Calculated properties

crystal, space group, system, lab value, functional, remark, result
delafossite PdCoO2, R-3m, "Rh substituting for Pd, 1 in 7", -, PBEsol+DMFT, -, largest long-lived d-shell local moment in the paramagnetic state 0.287 μB; instantaneous d-shell moment (maximum over sites) 1.376 μB
MgHf2Ni2, P4/mbm, "(100) surface, 10.8 Å film", -, HSE06, doubtful: it includes the strain energy of another functional's geometry, surface formation energy 2.01 J/m²
Ca4GeTe5, I4/mmm, -, -, HSE06, -, calculated bandgap 1.58 eV
Cd3Mg2Se2Te3, Imm2, "neutral Te-site vacancy (next to 4 Mg), 30 atoms/cell", -, r2SCAN+D3(BJ), -, calculated largest E_g near the Fermi energy 1.014 eV; calculated HOMO-LUMO energy gap ΔE_HL 1.014 eV
TlCdSbBr6, P312, "neutral Br vacancy, 27-atom cell, from the pure elements", -, HSE06, doubtful: it includes the strain energy of another functional's geometry, defect formation energy 2.10 eV
TlGa3S4, I422, -, -, r²SCAN, -, E_f -0.64 eV per atom
potassium sodium iodide K3Na2I5, Immm, -, -, PET-OMAD-S (machine-learned potential), -, frequency of the lowest Γ-point optical mode (negative values denote imaginary frequencies) 26.48 1/cm
Ba-Ir-Sn compound BaIr2Sn2, I4/mmm, "(100) facet, film 8.9 angstroms in thickness", -, optB88-vdW, doubtful: it includes the strain energy of another functional's geometry, surface formation energy 1.07 J/m²
A15 AuV3, Pm-3n, "Lu-on-Au substitution, substitution level 1/8", -, r2SCAN+D3(BJ), -, average DOS within approximately ±0.4 eV of the Fermi level 1.268 states/eV per atom
Mg3Y3IrCuZn, P3, "neutral O interstitial, 27-atom cell", -, HSE06, -, average DOS within approximately ±0.4 eV of the Fermi level 0.592 states/eV per atom
indium gallium arsenide In2GaAs3, Pm, "C-on-As substitution (site 3 of 6), substitution level 1/12", -, HSE06, doubtful: it includes the strain energy of another functional's geometry, substitution energy E_sub 3.65 eV
LiGeBiTe3, P3m1, "Sn-on-Bi substitution, substitution level 1/4", -, MACE-MPA-0 (machine-learned potential), -, substitution energy E_sub -0.01 eV
BaGdAuSe3, Cmcm, "neutral Au vacancy, 36-atom cell", -, HISS, -, cell spin magnetic moment 41 μB; largest local magnetic moment (spin contribution) 7.023 μB
copper cobalt nickel sulfide CuCoNiS4, Imma, "neutral Cu-site vacancy, 28-atom supercell, referenced to the pure elements", -, LDA, doubtful: it includes the strain energy of another functional's geometry, defect formation energy 1.36 eV
Ti-Pd compound TiPd2, I4/mmm, "Fe-on-Pd substitution, substitution level 1/18", -, PBEsol, -, substitution energy E_sub 1.30 eV
hexagonal WSi2, P6_222, -, "WSi2 (hexagonal, P6222): band gap = 0.4 eV (film, from temperature dependence of resistivity, resistivity versus temperature)", HISS+SOC, -, calculated largest E_g near the Fermi energy 0.491 eV; calculated HOMO-LUMO energy gap ΔE_HL 0.491 eV